Calculated properties

Calculations on the N-covered Cu(100) surface (5.1 N atoms/nm²) with BEEF-vdW on rescaled rev-vdW-DF2 geometries (remark: the same calculation in rev-vdW-DF2 missed its lab check on pure metals; metastable, as a structure with two adatoms bonded lies lower) yield a mean adsorption energy per N atom (N taken from gaseous NH3 minus 3/2 H2, negative if exothermic) of 1.57 eV.
Calculations on the band of the skeletal bend at N bonded to two C and Mo (mixed with the skeletal bend at Mo bonded to three N and Si; Mo-N stretch of N bonded to two C and Mo; one mode per cell) at the reacting site after the step Si-H* + Mo(NtBu)2(NMe2)2 → Si-Mo(NtBu)2(NMe2)* + HNMe2 on H/Si(100)-(2×1) at 1 ML coverage (one H on each dimerized Si) (1.2 nm² cell) with rev-vdW-DF2 (remark: not checked against measurements; the product may have lower forms; less sure, as it couples to atoms that were held) yield an infrared intensity (per cell, field normal to the surface) of 0.0 km/mol.
With r²SCAN+rVV10 with HSE06 band edges, we obtain for I on Se's site in 2H-MoSe2 [P63/mmc] (remark: a charge may not be stable; this method missed its lab check) a lowest stable charge of -1 e.
Calculations on an H atom (neighbours Zn at 1.75 Å (which has 2 O), Ga at 1.82 Å (4 O), Zn at 2.19 Å (4 O); nearest O at 2.32 and 2.37 Å) at an O vacancy with one H 2.3 Å away (charge -1; as H on metal; the missing O was bonded to 2 Ga and 1 Zn; the metals nearest to the vacant site are Zn at 1.2 Å, Ga at 1.7 Å, Ga at 2.5 Å, Ga at 3.0 Å and Ga at 3.1 Å) in non-crystalline Ga-Zn oxide of metal composition Ga:Zn = 2:1 with HSE06 on r²SCAN geometries (remark: such values missed their lab check, which had only other elements; a learned potential made the glass; metals trap two of the electrons) yield a quadrupole coupling C_Q of ²H of 0.038 MHz and a field-gradient asymmetry η of 0.69.
With PBE0-D3(BJ)//ωB97X-D3(BJ), we obtain for the gas-phase dissociative ionization e⁻ + V(NMe2)2 → V(NMe2) + NMe2⁺ (rearranged) + 2 e⁻ (remark: not checked against measurements) a thermochemical threshold energy at 0 K of 8.96 eV.
With HSE06 (relaxed in HSE06) + transition-state theory with r²SCAN prefactors, we obtain for interstitial H in amorphous In-W oxide (In:W = 5:1) (165-atom sample no. 5) (remark: a learned potential made the glass; the activation energy is too high, to judge by measurements on In-Ga-Zn oxides) a log10 of the defect's diffusivity in cm²/s (at 100 °C, Fermi level at the conduction band minimum, with trapping at charge -1) of -15.1, a log10 of the defect's diffusivity in cm²/s (at 200 °C, Fermi level at the conduction band minimum, with trapping at charge -1) of -12.3, a log10 of the defect's diffusivity in cm²/s (at 300 °C, Fermi level at the conduction band minimum, with trapping at charge -1) of -10.4 and a log10 of the defect's diffusivity in cm²/s (at 400 °C, Fermi level at the conduction band minimum, with trapping at charge -1) of -9.1.
Calculations on B on N's site in BN [F-43m] (charge -1, spin 1/2, about C3v symmetry, nucleus: N with 4 B at 1.55 to 1.57 Å, 2.64 Å from the atom with the most spin, mean of 3 alike) with r²SCAN on HSE06 geometries (remark: in a test radical the isotropic part was over 25% off the all-electron value) yield an isotropic ¹⁴N hyperfine coupling a of 6.61 MHz and an axial ¹⁴N hyperfine coupling b (A∥ = a + 2b) of 1.93 MHz.
With DFT-PBEsol, we obtain for wurtzite AlN with 16.7% Zn and 16.7% Si on the cation sublattice ((0001) film at +1% biaxial strain, one quasi-random Al32Zn8Si8N48 cell, lowest unconstrained path found for polarization reversal in 48 formula units) (remark: not checked against measurements) a switching barrier of 88.1 meV per formula unit.
With r²SCAN+rVV10, we obtain for the reaction Fe* + Cl* + Hhfac(g) → Fe(hfac)* + HCl(g) at a top Fe atom (originally bonded to 5 Cl) on FeCl2(10-14) surface (1.50 nm² cell) (remark: not checked against measurements) a reaction energy of the ligand's uptake of 0.20 eV.
Calculations on the gas-phase silylation Co(Me-amd)2 + SiH4 → Co(Me-amd)(SiH3) + HMe-amd (HMe-amd: N,N'-dimethylacetamidine, Me-amd: N,N'-dimethylacetamidinate) with PBE0-D3(BJ)//ωB97X-D3(BJ) (remark: not checked against measurements; the saddle lies below the separated products) yield an activation enthalpy at 298 K (from separated reactants, quartet path) of 63.2 kJ/mol.
With DFT-r2SCAN, we obtain for the Li_Ga–Zn_Ga pair in wurtzite GaN [P6_3mc] (net spin 1 μB at charge 0 and 2 μB at charge -1, in a metastable form at charge -1) (remark: the spin is unsure; such energies were too low in their lab check) a vertical photoionization energy (electron release from charge -1) of 1.08 eV and a vertical emission energy if radiative (hole capture at charge -1) of 1.28 eV.
With r²SCAN+rVV10, we obtain for a freestanding (100)-oriented Hf0.5Zr0.5O2 thin film 3 cation layers thick, cut from the ferroelectric orthorhombic Pca2_1 phase (polar axis c, Hf and Zr in alternate planes, bare) (remark: this method missed its lab check; it may have no barrier to the lower form; only metastable) a change from the bulk in the spacing between cation layers 1 and 2 (counted from the polarization's positive face) of 2.0 % and a change from the bulk in the spacing between cation layers 2 and 3 (counted from the polarization's positive face) of -0.7 %.
With DFT-PBEsol, we obtain for Li/Si co-doped zinc-blende AlN (8.33% Li and 16.7% Si, as fractions of cation sites) (stress-free, one quasi-random Al36Si8Li4N48 cell) (remark: not checked against measurements) an energy relative to the wurtzite phase of 79.9 meV per formula unit.
With PBE0-D3(BJ)//ωB97X-D3(BJ), we obtain for the gas-phase protolysis TiI4 + PH3 → Ti(PH2)I3 + HI (remark: the same calculation in ωB97M-V missed its lab check on transition metals' reaction enthalpies) a reaction enthalpy at 298 K of 109.1 kJ/mol.
With rev-vdW-DF2, we obtain for the reaction TaH2Cp2* → TaH2(Cp)* + (Cp)* on N-terminated ε-TaN(10-11) (remark: this method puts whole depositions too far uphill; an adsorbate's ring lies on the surface, and has nearly left its metal) a reaction energy (each species adsorbed separately) of -1.30 eV.
With RPBE//rev-vdW-DF2, we obtain for cyclo[C(CH2O)CHCHCHCH]_ads → cyclo[C(CHO)CHCHCHCH]_ads + H_ads at the iridium (100) surface an activation barrier from the adsorbed reactant of 0.68 eV.
With DLPNO-CCSD(T)/CBS//B3LYP-D4 plus ωB97M-V/SMD solvation, we obtain for the Si-O bond-breaking step in wet etching of low-k SiCOH (modeled by the Si(CH3)(OH)2-OSiH3 cluster) by aqueous OH⁻ (2 further explicit waters, etchant at 1 mol/L, associative path) (remark: this method missed its lab check) a Gibbs energy of the reactant complex relative to the separated reactants (25 °C) of -17.1 kJ/mol, a Gibbs energy of the first transition state relative to the separated reactants (Si-O forms, 25 °C) of 41.4 kJ/mol, a Gibbs energy of the intermediate relative to the separated reactants (adduct, 25 °C) of 16.1 kJ/mol, a Gibbs energy of the second transition state relative to the separated reactants (Si-O breaks, 25 °C) of 27.6 kJ/mol and a Gibbs energy of the product complex relative to the separated reactants (25 °C) of -23.0 kJ/mol.
With DFT-HSE06, we obtain for Ti on La's site in hexagonal La2O3 [P-3m1] (net spin 0 μB at charge -1 and 1 μB at charge -2) (remark: the spin is unsure) a transition level above valence band (-1/-2) of 4.83 eV and a transition level below conduction band (-1/-2) of 0.41 eV.
Calculations on a Ga atom (bonded to 4 O; 3.18 Å from the defect) at interstitial H (charge +1; as a hydroxyl; nearest metals Ga at 2.4 Å, Zn at 2.6 Å, In at 2.7 Å, Ga at 3.2 Å and Zn at 3.3 Å) in low-density amorphous InGaZnO4 (4.75 g/cm³) with HSE06 on r²SCAN geometries (remark: such values missed their lab check; a learned potential made the glass; includes a lasting rearrangement of the glass; the sign means little, as η is near 1) yield a quadrupole coupling C_Q of ⁷¹Ga of 17.0 MHz.
With r²SCAN+rVV10, we obtain for one HF molecule in amorphous-phase GeSe2 (at one cell's bottleneck, centred 2.47 Å from the nearest atom of the undisturbed glass, closest contact H to Se 2.36 Å) (remark: not checked against measurements; a learned potential made the glass; what the saddle joins is unconfirmed; the top is approximate, as no saddle converged) a barrier to permeation (highest point of the easiest path through the glass, relative to the free gas) of -0.05 eV, a barrier to diffusion (highest point of the easiest path through the glass, relative to the lowest site) of 0.51 eV and a zero-point correction to the barrier to permeation of 0.04 eV.
With DFT-HSE06, we obtain for the point defect Re_Si in C1 N4 Si2 [Aea2] (remark: spin-orbit coupling matters here, and is left out; less sure for a partly filled d or f shell; the carriers may be the host's own; a charge may not be stable; the host's gap may be too narrow) a transition level above valence band (-1/-3) of 4.51 eV and a transition level below conduction band (-1/-3) of 1.27 eV.
With HSE06 ΔSCF on r²SCAN+rVV10 geometries, we obtain for a surface O atom (bonded to H and Zr, and to Ta of the adsorbate; donating an H bond to O; 0.9 Å above the adsorbate-free surface's top heavy atom) beside reacted Ta(NMe2)5 (turned into C10H31N5Ta (with H from the slab, on O)) on surface-hydroxylated m-ZrO2(-111) (4.5 OH_br/nm²) (coverage 0.75 per nm²) (remark: its lab check passed, but had no case like this; other products may be lower) a core-level O 1s binding energy (from the vacuum level of the adsorbate-free surface, calibrated to one measured line) of 535.74 eV and a core-level O 1s binding-energy shift (relative to the substrate's own line) of 1.10 eV.
With r²SCAN+rVV10, we obtain for the band of the symmetric Si-C stretch of CH3 bonded to Si (one mode per cell) at the reacting site after the step SiMe3(NMe2) → SiMe3* + NMe2* on clean (111) surface of silver (1.2 nm² cell) (remark: not checked against measurements; the product may have lower forms) an infrared intensity (per cell, field normal to the surface) of 9.3 km/mol.
With harmonic transition-state theory on r²SCAN+rVV10//rev-vdW-DF2, we obtain for CH3CH2CH3* dissociating to CH3CHCH3* + H* on Al/Cu-terminated θ-CuAl2(101) (remark: the same calculation in rev-vdW-DF2 missed its lab check on barriers) a log10 of the forward rate constant in s⁻¹ (200 °C) of -1.1, a log10 of the forward rate constant in s⁻¹ (300 °C) of 1.2, a log10 of the forward rate constant in s⁻¹ (400 °C) of 2.8, a log10 of the backward rate constant in s⁻¹ (300 °C, per site at unit coverages) of 1.0 and a log10 of the reaction probability per collision from the gas (300 °C) of -11.5.
Calculations on the point defect Tc_Sn in rutile SnO2 (net spin 2 μB at charge +1 and 3 μB at charge 0) with HISS (remark: such values missed their lab check) yield an emission width at 0 K (electron capture at charge +1) of 0.60 eV and an emission width at 0 K (hole capture at charge 0) of 0.53 eV.
Calculations on the band of the O-H stretch of weakly hydrogen-bonded OH bonded to two Al (the lower in wavenumber of 2 such; one mode per cell) at the reacting site before the step O-H* + O-SiMe2(NMe2)* → (O)2SiMe2* + HNMe2 (earlier: SiMe2(NMe2)2 binds at O-H and loses NMe2 as HNMe2) on hydroxylated α-Al2O3(0001) surface with 15.3 bridging OH groups per nm² (1.4 nm² cell) with r²SCAN+rVV10 yield a mean length of the stretching bonds of 0.957 Å, a Cartesian force constant between the bond's two atoms (along the bond) of 50.4 eV/Å² and a hydrogen-bond length from H to C of 2.36 Å.
With HSE06 on r²SCAN geometries, we obtain for an O atom (bonded to 1 In and 2 Zn; 2.91 Å from the defect) at an O vacancy with one H 2.9 Å away (charge -1; as H on metal; the missing O was bonded to 1 Ga and 3 Zn; the metals nearest to the vacant site are Zn at 1.7 Å, Ga at 1.7 Å, Zn at 1.7 Å, Zn at 2.6 Å and Zn at 2.9 Å) in amorphous In-Ga-Zn oxide (In:Ga:Zn = 1:3:6) (remark: such values missed their lab check; a learned potential made the glass; metals trap two of the electrons, and in HSE06 such forms are almost never as stable as charge +1) a quadrupole coupling C_Q of ¹⁷O of 5.12 MHz.
Calculations on (0001)-oriented α-quartz SiO2 taken from a bare surface of siloxane bridges to a loading of 2.8 adsorbed HBr per nm² (1.44 nm² cell) with r²SCAN+rVV10 (remark: a rebuilt layer, which a real surface needn't reach) yield a shift of the vacuum level from the unmodified surface (against the potential deep in the slab) of -0.31 eV.
Calculations on rutile-phase TiO2 in which, per 12 formula units, P occupies 4 of the Ti sites and 1 Ti site is left empty (lowest arrangement found, stress-free, space group C2) with r²SCAN+rVV10 (remark: not checked against measurements; the rutile cell is partly reconstructed) yield an effective coordination number of Ti of 4.9, a largest displacement of Ti from its ideal site of 1.85 Å and a largest displacement of O from its ideal site of 1.58 Å.
With HSE06 ΔSCF on r²SCAN+rVV10 geometries, we obtain for a surface Al atom (bonded to 3 N, and to C of the adsorbate; 0.1 Å above the adsorbate-free surface's top heavy atom) beside reacted AlEt3 (split into C4H10Al (on Al and N) and C2H5 (on Al)) on bare AlN(10-10) (coverage 1.08 per nm²) (remark: its lab check passed, but had no case like this; other products may be lower) a core-level Al 2p3/2 binding-energy shift (relative to the substrate's own line) of -0.02 eV.
Calculations on the reaction SiF2I2* → SiF2I* + I* on Si/Ti-terminated Ti5Si3(0001) with r²SCAN+rVV10//rev-vdW-DF2 (remark: the same calculation in rev-vdW-DF2 missed its lab check; run without spin, with rev-vdW-DF2's change with spin added; the program warned about an electronic state; it probably has a faster way to split) yield an energy of the transition state relative to the gas-phase reactant of -2.56 eV.
With HISS + transition-state theory with r²SCAN prefactors, we obtain for H at an interstitial site in amorphous In-Zn oxide (In:Zn = 1:1 at. ratio) (162-atom sample no. 1) (remark: a learned potential made the glass; the activation energy is too high, to judge by measurements) a log10 of the defect's diffusivity in cm²/s (charge +1, at 100 °C) of -16.8.